DFT results

At the revPBE+D3(BJ) level, C substituting for N (site 2 of 4) in In3GaN4 (P3m1) (25% C) (remark: doubtful) shows a total spin moment ms of the cell of 0.271 μB and a largest local spin magnetic moment μ_spin of 0.220 μB. At the GGA-PBEsol level, the neutral point defect V_Ge (site 4 of 5) in Ge5 Si3 (P3m1) (Ge-rich environment, 32 atoms per supercell) (remark: doubtful) shows a formation energy of 2.26 eV.